First-principles data

Cu₂SiO₃ [Cmc2₁, No. 36], -1.6% biaxial strain in the (100) plane / rVV10 / minimum optical phonon frequency ω_min at the Γ point (imaginary modes negative) 56.89 cm-1
SrCaPt3Zn [R3m], at 10 GPa / DFT (r2SCAN) / minimum optical phonon frequency ω_min at the Γ point (imaginary modes negative) 79.35 cm-1
MgZnTe2 [P-4m2], +1.2% uniaxial strain along [001] / DFT (PBEsol) / minimum optical phonon frequency ω_min at the Γ point (imaginary modes negative) 52.17 cm-1 / Tr(κL)/3 at 300 K 10.08 W/(m·K) / κL (⊥ c, 300 K) 10.74 W/(m·K) / lattice contribution to the c-axis thermal conductivity at 300 K 8.759 W/(m·K) / average lattice thermal conductivity of the isotopically pure crystal at 300 K 10.42 W/(m·K)
SrPd₂In [P6₃/mmc, No. 194], -0.5% uniaxial strain along [11-20] / DFT (PBEsol) / minimum optical phonon frequency ω_min at the Γ point (imaginary modes negative) 38.47 cm-1